Crystal & Theory & Remark & Result \\
\hline
amorphous W$_{62}$N$_{38}$ (at.%) & r²SCAN & a learned potential made the glass; this method failed its lab check & κ$_{tot}$ at 100 K 1.45 W m⁻¹ K⁻¹; κ$_{tot}$ at 150 K 2.03 W m⁻¹ K⁻¹; κ$_{tot}$ at 200 K 2.58 W m⁻¹ K⁻¹; κ$_{tot}$ at 250 K 3.13 W m⁻¹ K⁻¹; κ$_{tot}$ at 400 K 4.76 W m⁻¹ K⁻¹; κ$_{tot}$ at 500 K 5.85 W m⁻¹ K⁻¹ \\
amorphous Mo$_{31}$W$_{19}$Si$_{10}$B$_{40}$ (at.%) & r²SCAN & a learned potential made the glass; this method failed its lab check & κ$_{tot}$ at 600 K 9.00 W m⁻¹ K⁻¹ \\
Ni$_{64}$B$_{36}$ glass (at.%) & r²SCAN & a learned potential made the glass; this method failed its lab check & κ$_{tot}$ at 600 K 11.4 W m⁻¹ K⁻¹ \\
Cu$_{57}$Ta$_{37}$Zr$_6$ glass (at.%) & r²SCAN & a learned potential made the glass; the alloy has partly unmixed; this method failed its lab check & κ$_{tot}$ at 100 K 2.08 W m⁻¹ K⁻¹; κ$_{tot}$ at 150 K 2.94 W m⁻¹ K⁻¹; κ$_{tot}$ at 200 K 3.77 W m⁻¹ K⁻¹; κ$_{tot}$ at 250 K 4.57 W m⁻¹ K⁻¹; κ$_{tot}$ at 400 K 6.96 W m⁻¹ K⁻¹; κ$_{tot}$ at 500 K 8.57 W m⁻¹ K⁻¹ \\
amorphous Ca55Al45 & r²SCAN & a learned potential made the glass; this method failed its lab check & κ$_{tot}$ at 100 K 1.34 W m⁻¹ K⁻¹; κ$_{tot}$ at 150 K 1.87 W m⁻¹ K⁻¹; κ$_{tot}$ at 200 K 2.38 W m⁻¹ K⁻¹; κ$_{tot}$ at 250 K 2.87 W m⁻¹ K⁻¹; κ$_{tot}$ at 400 K 4.33 W m⁻¹ K⁻¹; κ$_{tot}$ at 500 K 5.33 W m⁻¹ K⁻¹ \\
Ta$_{38}$Ti$_{37}$Ni$_{25}$ glass (at.%) & r²SCAN & a learned potential made the glass; this method failed its lab check & κ$_{tot}$ at 600 K 9.72 W m⁻¹ K⁻¹ \\
Ti$_{58}$Mo$_{24}$W$_6$Si$_{12}$ glass (at.%) & r²SCAN & a learned potential made the glass; this method failed its lab check & κ$_{tot}$ at 600 K 9.81 W m⁻¹ K⁻¹ \\
amorphous W68Zr32 & r²SCAN & a learned potential made the glass; this method failed its lab check & κ$_{tot}$ at 600 K 10.6 W m⁻¹ K⁻¹ \\